A neutral O interstitial (O_i) in niobium phosphide [P-6m2, #187] (36 atoms per supercell) was studied in PBEsol, where its density of states within about 0.4 eV of the Fermi level equals 0.271 states/eV per atom.

Within PBEsol, ScV2Ni2N5 [Cmmm, #65] is found to have a mean distance from Ni to its 3 nearest neighbours of 1.783 Å.

a Cu2Sb-type diiron arsenide(100) slab (7.3-Å-thick slab) was studied in PBE, where its magnetic moment equals 1.55 μB per atom.

Within HSE06@PBE, an isolated sheet of InGaSeTe [R3m, #160] (3 layers thick) (remark: doubtful) is found to have an electron affinity of 3.57 eV.

Within PBEsol, a Pb2SnTiO6(100) slab [I4/m, #87] (5.7-Å-thick slab) is found to have an ionization energy of 4.45 eV.

The (010) surface of TaNbAl6 [C2/m] (5.7 Å film) was studied in r2SCAN, where its work function equals 4.43 eV.

Within PBEsol, the (0001) surface of α-Ga2O3 [R-3c] (6.7 Å film) is found to have an ionization energy of 7.23 eV.

Within PBE, an Y2AlSnGe2(100) slab [C2/m, #12] (10.4-Å-thick slab) is found to have a surface energy of 1.05 J/m².